Computed values

According to LDA on r2SCAN+rVV10 geometries, a substrate-free ZrO2 film 6 cation layers thick, cut parallel to the (001) plane of the monoclinic P21/c crystal (2×1 cell, bare, doped with 2 N for O and 1 O vacancy per 54 Å² cell, dopants in the outermost cation layer) (remark: the same calculation in r2SCAN+rVV10 missed its lab check; the doped film is only metastable with the dopants in the middle) has a segregation energy E_seg relative to the slab center (negative = favorable) of -0.657 eV per N.

According to r2SCAN+rVV10, an unsupported (001) nanosheet comprising 6 cationic layers of antipolar Pbca-HfO2 (indexed on a 10.0 × 5.2 × 5.0 Å cell, bare, doped with 2 N for O and 1 O vacancy per 52 Å² cell, dopants in the outermost cation layer) (remark: this method missed its lab check; includes a rearrangement of a face with the dopants in the middle) has a segregation energy E_seg relative to the slab center (negative = favorable) of -1.126 eV per N.